First-principles data

compound; method; remark; result
amorphous Zr61N39; r2SCAN; a learned potential made the glass; "ρ 6.445 g/cm3; mean number of nearest neighbours 9.93; mean nearest-neighbour bond distance 2.795 Å; ΔE_f -1.25 eV/atom"
amorphous Ge10Sb20Se70; r²SCAN+rVV10; a learned potential made the glass; "ρ 4.703 g/cm3; elastic modulus 16.9 GPa; mean number of nearest neighbours 2.46; mean nearest-neighbour bond distance 2.509 Å; ΔE_f -0.135 eV/atom"